DLPNO-CCSD(T)/CBS//B3LYP-D4 plus ωB97M-V/SMD solvation gives the conversion of H<sub>2</sub>O and Si(OH)<sub>3</sub>(SiH<sub>2</sub>F) to SiH<sub>3</sub>F and Si(OH)<sub>4</sub> in an aqueous medium (un-ionized molecules at 1 M in pure water, without explicit solvation) (remark: checked against only a few measurements) a Δ<sub>r</sub>G(25 °C) of -134.9 kJ/mol.

LC-ωPBE-D3(BJ)/SMD//B3LYP-D4 predicts that the aqueous reaction CH3C(O)OOH + SiH3(CH3) → CH3COOH + SiH2(OH)(CH3) (undissociated molecules at 1 mol/L in pure water, no explicit solvent) (remark: checked against only a few measurements) has a Δ<sub>r</sub>G(25 °C) of -427.9 kJ/mol.

ωB97M-V/C-PCM//B3LYP-D4 predicts that the conversion of NH<sub>2</sub>OH and SiH<sub>3</sub>(GeH<sub>3</sub>) to SiH<sub>3</sub>(ONH<sub>2</sub>) and GeH<sub>4</sub> in an aqueous medium (un-ionized molecules at 1 M in pure water, without explicit solvation) (remark: checked against only a few measurements) has a Δ<sub>r</sub>G(25 °C) of -59.7 kJ/mol.

PBE0-D3(BJ)/SMD//B3LYP-D4 predicts that the reaction in water with reactants H<sub>3</sub>PO<sub>4</sub> and Al(OH)<sub>2</sub>(PH<sub>2</sub>)(H<sub>2</sub>O) and products P(O)(OH)<sub>2</sub>(OAl(OH)<sub>2</sub>(H<sub>2</sub>O)) and PH<sub>3</sub> (un-ionized molecules at 1 M in pure water, without explicit solvation) (remark: checked against only a few measurements) has a Δ<sub>r</sub>G(25 °C) of -121.5 kJ/mol.